Calculated properties

Cr3Si-type Mo3Si by LDA => density of states within about 0.4 eV of the Fermi level 0.495 states/eV per atom
Sn3RhCa3 in C2/m by HSE06 => density of states within about 0.4 eV of the Fermi level 0.347 states/eV per atom
BiSnAu2 in P-6m2, Pb-on-Bi substitution (Pb_Bi), 1-in-8 replacement by HSE06 => density of states within about 0.4 eV of the Fermi level 0.364 states/eV per atom
SnPtTa6 in Pm-3, neutral antisite Sn on the Pt sublattice (Sn_Pt), 32 atoms/cell by LAK => density of states within about 0.4 eV of the Fermi level 0.894 states/eV per atom
MoTaS2Se2 in P3m1 by r2SCAN+D3(BJ) => density of states within about 0.4 eV of the Fermi level 0.338 states/eV per atom
Sn2Au3Ca2 in C2/m, neutral antisite Sn on the Au sublattice (Sn_Au) (11-fold site), 42 atoms/cell by HSE06 => density of states within about 0.4 eV of the Fermi level 0.244 states/eV per atom
SnInAu4Sb2 in I4/mmm, Ag-on-Au substitution (Ag_Au) (next to 2 In, 2 Sb and 2 Sn), 1-in-16 replacement by r2SCAN-L => density of states within about 0.4 eV of the Fermi level 0.474 states/eV per atom
Mg4Pt2Ag in R-3m, neutral H interstitial, 28-atom cell by TM => density of states within about 0.4 eV of the Fermi level 0.333 states/eV per atom
InGa2Te4 in I-4, neutral Ga vacancy, 35-atom cell by PBEsol => density of states within about 0.4 eV of the Fermi level 0.284 states/eV per atom
Rh2IrVY2 in C2/m by LAK => density of states within about 0.4 eV of the Fermi level 0.547 states/eV per atom
1T-TiTe2 in P-3m1, Se-on-Te substitution (Se_Te), 1-in-18 replacement by rev-vdW-DF2 => density of states within about 0.4 eV of the Fermi level 0.534 states/eV per atom
MnLaOTe2 in C2/m, Sb-on-Te substitution (Sb_Te) (3-fold site), 1-in-12 replacement by r2SCAN+rVV10 (remark: not the ground state) => density of states within about 0.4 eV of the Fermi level 0.214 states/eV per atom, net spin moment of the cell 23.64 μB, largest spin moment on one atom 4.117 μB